Simulation summary

TaNb2VO10 (Pm) was studied in GGA-PBE, where its E_f equals -2.62 eV per atom.

Pt3Se4Te2 (C2/m) (at 1 GPa) was studied in GGA-PBEsol (remark: doubtful), where its DOS near E_F (about ±0.2 eV) equals 0.312 states/eV per atom.